Calculated properties

| Compound | Symmetry | Method | Remark | Result | measured |
|---|---|---|---|---|---|
| tetragonal lanthanum niobate | - | r²SCAN shifted to the HSE06 gap | - | index of refraction at 589 nm for light polarized perpendicular to the c-axis 2.12; RI at 589 nm (along c) 2.06 | LaNbO4 (C2/c): refractive index 2.2 (at 589 nm, greatest principal value); LaNbO4 (fergusonite, C2/c): refractive index 2.077 (single crystal, least principal value) |
| rhombohedral GeAs3 | #166 | r²SCAN+rVV10 | - | abs(CQ) for As 50.0 MHz; As NQR frequency ν_NQR (highest line) 27.9 MHz | - |
| monoclinic AuCrS4 | #10 | DFT-HSE06 | - | calculated Eg (direct) 1.56 eV; calculated Eg^SOC 0.84 eV | - |
| rhombohedral cadmium selenide | #160 | r²SCAN+rVV10 | - | elastic stiffness constant C11 74.4 GPa; elastic stiffness constant C12 46.9 GPa; elastic stiffness constant C13 40.0 GPa; elastic stiffness constant C33 83.3 GPa; elastic stiffness constant C44 12.2 GPa; elastic stiffness constant C14 2.1 GPa | - |
| tetragonal Ba5Ge2Sb | #140 | DFT-r2SCAN | - | number of interstitial electrons per formula unit 0.19 | - |
| orthorhombic CaAgO2 | #65 | DFT-r2SCAN | - | average Bader volume per Ag atom 15.6 Å^3; average Bader volume per Ca atom 11.3 Å^3; average Bader volume per O atom 12.9 Å^3 | - |
| monoclinic Y4RuAl | #15 | DFT-r2SCAN | - | Drude plasma frequency 2.18 eV; r.m.s. Fermi speed 2.38 ×10⁵ m/s; resistivity–mean free path product (ρλ) 26.1 ×10⁻¹⁶ Ω m²; lowest plasma frequency ωp 1.82 eV; maximum Drude plasma frequency 2.57 eV; product of resistivity and electron mean free path along the most favourable axis 19.4 ×10⁻¹⁶ Ω m² | - |
| monoclinic TiPd8Zn2 | #12 | DFT-r2SCAN | - | formation enthalpy -0.46 eV per atom | - |
| monoclinic Sr3ZnRu2O9 | #14 | r²SCAN shifted to the HSE06 gap | - | long-wavelength refractive index 2.49; optical dielectric constant 6.20; refractive index at a wavelength of 589 nm 2.74; optical anisotropy Δn in the long-wavelength limit 0.023; birefringence at 589 nm 0.049; photon energy at which the direct absorption coefficient reaches 1 μm⁻¹ 2.71 eV | - |
| orthorhombic SrSc2Se4 | #63 | r²SCAN+rVV10 | - | linear pressure coefficient of Eg -48.0 meV/GPa; calculated volume deformation potential of the band gap aV 3.12 eV; calculated dE_g^dir/d ln V 2.17 eV; inverse volume compressibility 65.1 GPa | - |
| cubic Rb2AgCrCl6 | #225 | r²SCAN+U+rVV10 | - | volume 25.1 A^3/atom | - |
| tetragonal CaSc4Ni5 | #123 | DFT-r2SCAN | - | colour parameter L* 68; a* 8; b* (CIELAB color) 0.00; C* 8 | - |
| monoclinic Li2PbThTe4 | #10 | r²SCAN+rVV10 | - | m*_DOS (electrons) 1.1 m_0; 300 K effective density of conduction-band states NC 2.9e+19 per cm³; energy separation to the next conduction band 0.71 eV; effective mass of holes 0.52 m_0; density-of-states mass md* for holes 1.5 m_0; effective density of states at the valence band edge at 300 K 4.8e+19 per cm³ | - |
| tetragonal TaNb2Al2 | #127 | DFT-r2SCAN | metallic, and in good metals electrons carry most of the heat | bulk modulus divided by modulus of rigidity 1.53; longitudinal speed of sound 6.28 km/s; shear wave velocity 3.71 km/s; average sound velocity 4.11 km/s; Debye temp. 477 K; minimal lattice thermal conductivity (k_min) 1.2 W/m·K | - |
| orthorhombic La3Pd4Ga4 | #71 | DFT-r2SCAN | - | reflectance trough wavelength 400 nm; R_min at the reflectivity dip 36 % | - |
| monoclinic La8GaAl2 | #12 | DFT-r2SCAN | - | Fermi-level density of states 0.94 per eV per atom | - |